compound  space group  method  result
La4Ni2N  C2/m  r²SCAN  mean atoms-in-molecules (AIM) charge on La 1.12 e; mean atoms-in-molecules (AIM) charge on Ni -1.35 e; mean atoms-in-molecules (AIM) charge on N -1.79 e
Sr11Zn4In9  Cmmm  r²SCAN  mean atoms-in-molecules (AIM) charge on Sr 1.27 e; mean atoms-in-molecules (AIM) charge on Zn -0.92 e; mean atoms-in-molecules (AIM) charge on In -1.14 e
AgCoF3  R-3c  r2SCAN+U  mean atoms-in-molecules (AIM) charge on Ag 0.80 e; mean atoms-in-molecules (AIM) charge on Co 1.55 e; mean atoms-in-molecules (AIM) charge on F -0.78 e
rhombohedral CsSbO<sub>3</sub>  R-3  r2SCAN+rVV10  mean atoms-in-molecules (AIM) charge on Cs 0.87 e; mean atoms-in-molecules (AIM) charge on Sb 3.00 e; mean atoms-in-molecules (AIM) charge on O -1.29 e
monoclinic Ba<sub>2</sub>Ni(PO<sub>4</sub>)<sub>2</sub>  P2<sub>1</sub>/c  r2SCAN+U  mean atoms-in-molecules (AIM) charge on Ba 1.68 e; mean atoms-in-molecules (AIM) charge on Ni 1.41 e; mean atoms-in-molecules (AIM) charge on P 3.86 e; mean atoms-in-molecules (AIM) charge on O -1.56 e
tetragonal Zr<sub>5</sub>SnGe<sub>2</sub>  I4/mcm  r²SCAN  mean atoms-in-molecules (AIM) charge on Zr 1.06 e; mean atoms-in-molecules (AIM) charge on Sn -1.91 e; mean atoms-in-molecules (AIM) charge on Ge -1.70 e
hexagonal YRhAs  P-62m  r²SCAN  mean atoms-in-molecules (AIM) charge on Y 1.69 e; mean atoms-in-molecules (AIM) charge on Rh -0.65 e; mean atoms-in-molecules (AIM) charge on As -1.04 e
rhombohedral Rb<sub>5</sub>AuBi<sub>2</sub>  R-3m  r2SCAN+rVV10  mean atoms-in-molecules (AIM) charge on Rb 0.70 e; mean atoms-in-molecules (AIM) charge on Au -0.86 e; mean atoms-in-molecules (AIM) charge on Bi -1.31 e
Mg5Cu3  P4/mmm  r²SCAN  mean atoms-in-molecules (AIM) charge on Mg 1.34 e; mean atoms-in-molecules (AIM) charge on Cu -2.24 e
monoclinic YCoGa  C2/m  r²SCAN  mean atoms-in-molecules (AIM) charge on Y 1.57 e; mean atoms-in-molecules (AIM) charge on Co -0.82 e; mean atoms-in-molecules (AIM) charge on Ga -0.75 e
orthorhombic Ca<sub>4</sub>FeSn<sub>8</sub>  Pmm2  r²SCAN  mean atoms-in-molecules (AIM) charge on Ca 1.35 e; mean atoms-in-molecules (AIM) charge on Fe -0.19 e; mean atoms-in-molecules (AIM) charge on Sn -0.65 e
hexagonal Mg<sub>4</sub>Pt<sub>2</sub>AlSi  P-6m2  r²SCAN  mean atoms-in-molecules (AIM) charge on Mg 1.56 e; mean atoms-in-molecules (AIM) charge on Pt -3.87 e; mean atoms-in-molecules (AIM) charge on Al 1.59 e; mean atoms-in-molecules (AIM) charge on Si -0.07 e